Calculated properties

- lanthanum copper sulfide LaCuS2 (P3m1, #156), shear strain of +2.25% between the [0001] and [1-100] directions: HSE06 hybrid DFT computed band gap E_g 2.65 eV
- intermetallic RhSn2 (I4/mcm, #140), -1% equibiaxial strain in (001): r2SCAN meta-GGA computed band gap E_g 0.00 eV [measured: unstrained RhSn2 (C16, I4/mcm): band gap 0 eV (a metal, no gap)]
- Ag2 Ge1 Hg1 Te4 (I-42m, #121), +0.5% equibiaxial strain in (100): HSE06 hybrid DFT computed band gap E_g 0.23 eV
- Cd3 Ga1 In2 P3 Se3 (Cm, #8), +0.8% equibiaxial strain in (010): DFT-LDA computed band gap E_g 0.25 eV
- intermetallic ZrIn2Ga (I4/mmm, #139), P = 1 GPa: HSE06 hybrid DFT computed band gap E_g 0.00 eV
- potassium gold carbide KAuC2 (P4/mmm, #123): HSE06 hybrid DFT computed band gap E_g 2.77 eV
- Ga1 N4 P1 Zn2 (I-4, #82), +1% equibiaxial strain in (001): M06-SX computed band gap E_g 4.19 eV
- La2Zn2AlGa (Cm): r2SCAN+SOC computed band gap E_g 0.00 eV
- C1 Ga2 S1 (P-4m2, #115), constrained to the Al2CS lattice: SCAN computed band gap E_g 0.75 eV
- SnPbGe7Si (Cm): SCAN computed band gap E_g 0.00 eV
- γ′-Pt3Al, -3.6% equibiaxial strain in (001): MS2 computed band gap E_g 0.00 eV
- Al8 N1 P7 (P-4m2, #115): HSE06 hybrid DFT computed band gap E_g 1.61 eV